{"compound": "Sc3Ti3W2Zn4", "space_group": "I4/mmm, #139", "method": "optB88-vdW", "remark": "doubtful: it includes the strain energy of another functional's geometry", "mixing enthalpy with respect to P4/mmm Ti3WZn2 and P4/mmm Sc3WZn2 [meV per atom]": 16.30}